First-principles data

formula	system	theory	remark	areal density of contacts from the film's Zr to the electrode's Mo [per nm²]	shortest length of contacts from the film's Zr to the electrode's Mo [Å]	mean length of contacts from the film's Zr to the electrode's Mo [Å]
Mo/o-Hf0.5Zr0.5O2/Mo stack in short circuit ((001)-oriented Pca2_1 film, (110)-oriented metal)	8 cation planes thick, ordered alloy, bcc Mo strained to fit the film, abrupt single-domain model, polarization counted from cubic fluorite, with W in place of the metal of the electrode's first plane at its top interface, polarized away from the top interface, at the interface that the polarization points toward	r2SCAN+rVV10	not checked against measurements	13.9	2.80	3.19